Simulation summary

amorphous Si3N4 with 4.3 F and 4.3 NH per nm², etch step F2(g) → F (on a further H) + F (on a further N), with the surface's N-H parted, which frees HF (the first reaction of F2 near the Si-N back bond of (*N)3SiF), at a site with one N that starts bonded to Si at 1.74, Si at 1.77 and Si at 1.79 Å, 1.16 nm² cell
functional: r²SCAN+rVV10
remark: its edge-sharing tetrahedra may be unusually reactive; one patch of a glass that a learned potential made; one site of one small amorphous model; the surface is metastable, as it has a lower form
calculated gap of the thin slab with its surface states (with the products adsorbed): 3.69 eV

amorphous SiO2 with 4.1 OH per nm², etch step (*O)3SiF + COF2(g) → (*O)2SiF2 + *OCOF (COF2 breaking the Si-O back bond), at the Si that starts bonded to F at 1.58, O at 1.60, O at 1.61 and O at 1.63 Å, whose 1.63 Å bond breaks, 1.45 nm² cell
functional: HSE06-D3(BJ)//r²SCAN+rVV10
remark: one patch of a glass that a learned potential made; one site of one small amorphous model; the reference surface relaxed to a lower form; the surface is metastable, as it has a lower form
calculated gap of the thin slab with its surface states (before the step): 7.35 eV
highest occupied level of the slab (before the step, relative to vacuum): -9.27 eV
lowest unoccupied level of the slab (before the step, relative to vacuum): -1.92 eV
calculated gap of the thin slab with its surface states (at the transition state): 7.51 eV
calculated gap of the thin slab with its surface states (with the products adsorbed): 7.37 eV

hydrogen-terminated silicon (110) with one Si-H bond per top-layer atom, etch step (*Si)(*SiH)2SiH + NH3(g) → (*Si)(*SiH)SiH(NH2) + *SiH2 (NH3 breaking the Si-Si chain bond), in-plane cell area of 1.25 nm²
functional: HSE06-D3(BJ)//r²SCAN+rVV10
remark: its k-points omit Γ, so the gap may be too wide
calculated gap of the thin slab with its surface states (before the step): 2.51 eV
highest occupied level of the slab (before the step, relative to vacuum): -5.54 eV
lowest unoccupied level of the slab (before the step, relative to vacuum): -3.03 eV
calculated gap of the thin slab with its surface states (at the transition state): 2.23 eV
calculated gap of the thin slab with its surface states (with the products adsorbed): 2.48 eV